Relaxed structures from a DFT study of a recoiling W atom in WSe2; 2H polytype, bonded to 6 Se, 150-atom cell at 0 K, at r2SCAN+rVV10's lattice, 48° from pointing at a bonded neighbour, on a line that passes 0.2 Å from the Se atom 4.9 Å ahead

They can include metastable forms, forms that only their symmetry keeps from distorting, and reference structures, such as a clean host or a free molecule. Many lattices were held, and may come from another functional. Learned potentials proposed many of the starting structures, and made any amorphous part.

A supercell after a recoil (100 Se and 50 W atoms), relaxed in r2SCAN:
150
Lattice="6.6108 5.7251 -13.1797 1.6527 8.5876 13.1797 16.5269 0 0" pbc="T T T"
Se 11.564 6.689 -11.45
Se 14.862 6.687 -11.464
Se 18.157 6.687 -11.452
Se 8.158 6.76 -11.214
Se 21.562 6.755 -11.223
W 8.276 4.73 -9.761
W 21.447 4.729 -9.765
W 11.564 4.782 -9.775
W 14.86 4.784 -9.791
W 18.157 4.781 -9.775
W 13.223 7.648 -9.795
W 16.499 7.648 -9.795
W 19.752 7.647 -9.784
W 9.973 7.653 -9.779
Se 6.597 3.795 -8.1
Se 9.942 3.777 -8.105
Se 13.218 3.823 -8.122
Se 16.503 3.822 -8.122
Se 19.781 3.777 -8.107
Se 11.618 6.689 -8.107
Se 14.862 6.693 -8.127
Se 18.107 6.688 -8.108
Se 8.56 6.515 -7.88
Se 21.17 6.515 -7.883
W 6.602 7.627 -7.267
Se 4.95 4.748 -4.823
Se 8.269 4.749 -4.826
Se 11.575 4.764 -4.829
Se 14.876 4.766 -4.828
Se 18.176 4.764 -4.826
Se 6.61 7.616 -4.793
Se 9.935 7.634 -4.827
Se 13.228 7.63 -4.831
Se 16.523 7.628 -4.83
Se 19.813 7.631 -4.825
Se 8.274 10.507 -4.833
Se 11.569 10.495 -4.829
Se 14.874 10.494 -4.836
Se 18.18 10.493 -4.832
Se 21.476 10.505 -4.834
W 3.301 3.807 -3.158
W 6.611 3.818 -3.156
W 9.919 3.808 -3.163
W 13.225 3.811 -3.163
W 16.525 3.81 -3.161
W 4.921 6.653 -3.163
W 8.301 6.653 -3.165
W 11.576 6.677 -3.165
W 14.874 6.673 -3.164
W 18.173 6.674 -3.161
W 9.912 9.537 -3.163
W 13.225 9.539 -3.168
W 16.525 9.539 -3.169
W 19.837 9.537 -3.164
W 6.612 9.575 -3.172
Se 3.299 1.899 -1.492
Se 6.611 1.903 -1.501
Se 9.92 1.901 -1.501
Se 13.227 1.903 -1.496
Se 16.525 1.905 -1.493
Se 4.951 4.762 -1.488
Se 8.272 4.762 -1.491
Se 11.573 4.767 -1.5
Se 14.876 4.765 -1.494
Se 18.173 4.765 -1.493
Se 6.612 7.629 -1.541
Se 9.926 7.63 -1.495
Se 13.225 7.632 -1.501
Se 16.522 7.632 -1.5
Se 19.823 7.631 -1.493
Se 8.263 10.501 -1.498
Se 11.569 10.495 -1.505
Se 14.875 10.495 -1.503
Se 18.179 10.495 -1.506
Se 21.486 10.5 -1.5
Se 3.291 3.813 1.731
Se 6.601 3.83 1.712
Se 9.902 3.83 1.712
Se 13.214 3.812 1.73
Se 4.949 6.692 1.711
Se 8.25 6.694 1.712
Se 11.554 6.691 1.711
Se 14.857 6.71 1.707
Se 18.171 6.709 1.707
Se 6.603 9.559 1.715
Se 9.899 9.56 1.715
Se 13.209 9.562 1.713
Se 16.514 9.561 1.723
Se 19.817 9.562 1.712
Se 11.554 12.423 1.738
Se 14.86 12.42 1.728
Se 18.167 12.419 1.728
Se 21.473 12.421 1.736
Se 16.515 3.796 1.846
Se 8.252 12.448 1.755
W 4.956 4.788 3.382
W 8.251 4.785 3.375
W 11.545 4.788 3.381
W 14.808 4.846 3.368
W 18.225 4.846 3.37
W 6.598 7.649 3.376
W 9.903 7.649 3.375
W 13.204 7.66 3.378
W 16.514 7.653 3.386
W 19.822 7.659 3.377
W 8.25 10.503 3.391
W 11.56 10.499 3.384
W 14.858 10.511 3.385
W 18.167 10.511 3.385
W 21.466 10.498 3.384
Se 6.608 3.838 5.046
Se 9.895 3.838 5.046
Se 4.952 6.699 5.042
Se 8.251 6.694 5.039
Se 11.549 6.698 5.042
Se 6.596 9.543 5.048
Se 9.904 9.543 5.048
Se 13.209 9.552 5.049
Se 16.513 9.559 5.048
Se 19.818 9.552 5.048
Se 13.188 3.847 5.053
Se 3.317 3.852 5.058
Se 16.516 4.099 5.144
Se 14.841 6.738 5.055
Se 18.186 6.738 5.056
Se 3.307 7.637 8.349
Se 6.61 7.633 8.348
Se 9.916 7.631 8.346
Se 13.222 7.635 8.346
Se 16.529 7.637 8.347
Se 11.572 10.489 8.35
Se 14.877 10.494 8.349
Se 18.18 10.495 8.348
Se 4.955 10.49 8.354
Se 8.262 10.494 8.356
W 1.656 6.682 10.014
W 4.956 6.681 10.014
W 8.264 6.676 10.011
W 11.571 6.679 10.01
W 14.875 6.681 10.011
W 3.301 9.54 10.017
W 6.606 9.538 10.018
W 9.919 9.536 10.014
W 13.227 9.54 10.014
W 16.53 9.542 10.014
Se 3.304 7.636 11.684
Se 6.611 7.629 11.678
Se 9.917 7.628 11.676
Se 13.223 7.632 11.676
Se 16.528 7.636 11.68
